Simulation summary

Compound	Space group	Case	Theory	Result
NiHf6Se2 (10-10)	P-62m	film thickness 12.7 Å	r²SCAN	mean distance to the closest neighbouring atom 2.690 Å; slab thickness d between the centres of the outermost atoms 11.12 Å; smallest interatomic separation 2.503 Å
antifluorite Mg2Ge (111)	-	film thickness 7.4 Å	r²SCAN	mean distance to the closest neighbouring atom 2.714 Å; slab thickness d between the centres of the outermost atoms 5.134 Å; smallest interatomic separation 2.677 Å
Pt4CaGe2 (001)	P4_2/mnm	film thickness 5.9 Å	r²SCAN	mean distance to the closest neighbouring atom 2.536 Å; slab thickness d between the centres of the outermost atoms 4.132 Å; smallest interatomic separation 2.441 Å
NbTiCAs (11-20)	P-6m2	film thickness 4.9 Å	PBEsol	mean distance to the closest neighbouring atom 2.207 Å; slab thickness d between the centres of the outermost atoms 3.822 Å; smallest interatomic separation 2.052 Å
ordered CdS0.2Se0.2Te0.6 (11-20)	R3m	film thickness 4.4 Å	r²SCAN	mean distance to the closest neighbouring atom 2.627 Å; slab thickness d between the centres of the outermost atoms 3.033 Å; smallest interatomic separation 2.471 Å
CdBaOPo (11-20)	P6_3mc	film thickness 8.9 Å	HSE06	mean distance to the closest neighbouring atom 2.390 Å; slab thickness d between the centres of the outermost atoms 8.459 Å; smallest interatomic separation 2.113 Å
Pt3NbTi2 (001)	Imma	film thickness 11.8 Å	r²SCAN	mean distance to the closest neighbouring atom 2.742 Å; slab thickness d between the centres of the outermost atoms 10.10 Å; smallest interatomic separation 2.707 Å
NbYN2 (010)	Pnma	film thickness 4.9 Å	r²SCAN	mean distance to the closest neighbouring atom 2.047 Å; slab thickness d between the centres of the outermost atoms 3.283 Å; smallest interatomic separation 1.920 Å
In2Mg2Sr2Ba (11-20)	R-3m	film thickness 5.2 Å	r²SCAN	mean distance to the closest neighbouring atom 3.121 Å; slab thickness d between the centres of the outermost atoms 3.311 Å; smallest interatomic separation 2.800 Å
FeF2	-	(001) surface slab, ~10 Å thick, outermost F replaced by Br	PBEsol	mean distance to the closest neighbouring atom 2.086 Å; thickness between the outermost atoms 9.889 Å; first-neighbor distance from a substitutional site to the film's host atoms 2.424 Å
Ti2HfScSb2 (100)	I4mm	film thickness 5.9 Å	r²SCAN	mean distance to the closest neighbouring atom 2.823 Å; slab thickness d between the centres of the outermost atoms 4.269 Å; smallest interatomic separation 2.700 Å
ordered Mg0.5Zn0.5S (110)	I-42d	film thickness 9.8 Å	r²SCAN	mean distance to the closest neighbouring atom 2.321 Å; slab thickness d between the centres of the outermost atoms 8.119 Å; smallest interatomic separation 2.237 Å